First-principles data

Within SG4, the neutral antimony vacancy (V_Sb) (site 2 of 3) in As2 Ga7 Sb5 [#119] (28-site supercell, all Δμ = 0 relative to the elemental phases) (remark: doubtful: it includes the strain energy of another functional's geometry) is found to have a ΔEf of 2.73 eV.

Within PBEsol+SOC, Co1 Fe1 Mn2 Ni8 [#162] is found to have a total magnetic moment per atom of 1.26 μB per atom.

Zn substituting for Au (site 2 of 4) in Au4AgCu2Sn5 [P3m1] (1 in 12) was studied in PET-OMat-S (machine-learned potential), where its ΔE_sub equals 0.54 eV.

The neutral sulfur vacancy (V_S) (site 4 of 6) in S6 Te1 Zn7 [#160] (42-site supercell, all Δμ = 0 relative to the elemental phases) was studied in SevenNet-l3i5 (machine-learned potential), where its ΔEf equals 3.91 eV.

Within PBEsol+SOC, zirconium-site vanadium in Na2 O6 Te1 Zr1 [#148] (1/4 substitution) is found to have a total spin moment ms of the cell of 1 μB, a largest local magnetic moment (spin contribution) of 0.947 μB and a max. abs. orbital moment on a single atom of 0.242 μB.

The neutral titanium vacancy (V_Ti) (site 1 of 2) in Bi1 Ti6 Zn1 [#187] (24-site supercell, all Δμ = 0 relative to the elemental phases) was studied in rSCAN (remark: doubtful: it includes the strain energy of another functional's geometry), where its ΔEf equals 1.35 eV.

Tin-site lead (Pb_Sn) in C1 Fe3 Sn1 [#221] (1/8 substitution) was studied in PBEsol+DMFT, where its long-time d-shell moment in the paramagnet (maximum over sites) equals 0.978 μB and its largest equal-time local magnetic moment of any d shell equals 1.974 μB.

Within PBEsol, a (010) slab of Ca2 Hf1 O6 Pb1 [#14] (8.7 Å slab) is found to have a γ_surf of 1.22 J m-2.

Ag1 Ca1 Se4 Sr1 Y1 [#10] was studied in LDA, where its formation energy from the elements equals -1.61 eV/atom.

Neutral lithium at an interstitial site (Li_i) in Nb1 S8 V2 W1 [#156] (36-site supercell, all Δμ = 0 relative to the elemental phases) was studied in r2SCAN+rVV10 (remark: doubtful: it includes the strain energy of another functional's geometry), where its ΔEf equals -2.27 eV.

Fe5 Ge1 Mn6 [#65] was studied in PBEsol, where its formation energy from the elements equals 0.03 eV/atom.

The (010) surface of K2VCl3F [Immm] (12.2 Å film) was studied in PBEsol (remark: not the ground state), where its largest local magnetic moment (spin contribution) equals 2.302 μB.

A neutral tungsten antisite on the selenium site (W_Se) (site 4 of 7) in Mo1 S1 Se7 W3 [#6] (periodic cell with 24 atoms) was studied in r2SCAN+rVV10, where its total spin moment ms of the cell equals 2 μB and its largest local magnetic moment (spin contribution) equals 1.200 μB.

A (11-20) slab of Au2 Cu3 In1 Sn6 [#148] (11.2 Å slab) was studied in r²SCAN, where its average nearest-neighbour interatomic distance equals 2.642 Å, its slab thickness d between the centres of the outermost atoms equals 9.750 Å and its minimum interatomic distance equals 2.606 Å.

A (10-10)-oriented slab of Ag1 Cl6 Rb2 Rh1 (approximately 12 Å thick, indexed in the ordered unit cell, with K on the outermost Rb sites) was studied in PBEsol, where its E_vac − E_CBM equals 3.65 eV.

A (11-20) slab of As1 C2 Ga1 Ti4 [#187] (4.6 Å slab) was studied in r²SCAN, where its calculated bandgap equals 0.00 eV.